First-principles data

amorphous GeSe (atomic ratio Ge:Se = 50:50) was studied in r2SCAN (remark: a learned potential made the glass), where its zero-frequency dielectric constant equals 20.0. amorphous Ge–Si–S (14 at.% Ge, 36 at.% Si and 50 at.% S) was studied in r2SCAN (remark: a learned potential made the glass), where its zero-frequency dielectric constant equals 8.06. amorphous Ge–Te–Se–S (27 at.% Ge, 20 at.% Te, 41 at.% Se and 12 at.% S) was studied in r2SCAN (remark: a learned potential made the glass), where its zero-frequency dielectric constant equals 10.4. amorphous Si0.108B0.452C0.441:H (7 at.% H, density 2.721 g/cm³) was studied in r2SCAN (remark: a learned potential made the glass), where its zero-frequency dielectric constant equals 12.3. amorphous AlYSiBOx (Al:Y:Si:B = 42:25:20:13) was studied in r2SCAN (remark: a learned potential made the glass), where its zero-frequency dielectric constant equals 8.55. Within r2SCAN, amorphous In–Ge–Te–Se (20 at.% In, 27 at.% Ge, 17 at.% Te and 36 at.% Se) (remark: a learned potential made the glass) is found to have a zero-frequency dielectric constant of 23.9. amorphous SiMgBOx (Si:Mg:B = 62:29:9) was studied in r2SCAN (remark: a learned potential made the glass), where its zero-frequency dielectric constant equals 5.49. amorphous Ge–As–Se–S (37 at.% Ge, 22 at.% As, 30 at.% Se and 11 at.% S) was studied in r2SCAN (remark: a learned potential made the glass), where its zero-frequency dielectric constant equals 15.1. Within r2SCAN, amorphous Zn79Si21 oxide (remark: a learned potential made the glass) is found to have a zero-frequency dielectric constant of 10.7. amorphous As39Ge11Sb11Te39 was studied in r2SCAN (remark: a learned potential made the glass), where its zero-frequency dielectric constant equals 23.8. amorphous Ge–Te–S (35 at.% Ge, 27 at.% Te and 38 at.% S) was studied in r2SCAN (remark: a learned potential made the glass), where its zero-frequency dielectric constant equals 12.4. Within r2SCAN, amorphous Ge–Si–Te–S (20 at.% Ge, 5 at.% Si, 30 at.% Te and 45 at.% S) (remark: a learned potential made the glass) is found to have a zero-frequency dielectric constant of 10.3.